DFT results

Calculations on a Ga atom (bonded to 4 O at 1.82 to 1.89 Å) (the 2nd highest in coupling of 3 such) in non-crystalline InGaZnO4 formed by cooling at 270 kelvin per picosecond (quenched structure 6, no defects) with DFT-r2SCAN (remark: such values missed their lab check; a learned potential made the glass) yield a quadrupole coupling C_Q of ⁷¹Ga of 18.6 MHz and a field-gradient asymmetry η of 0.60.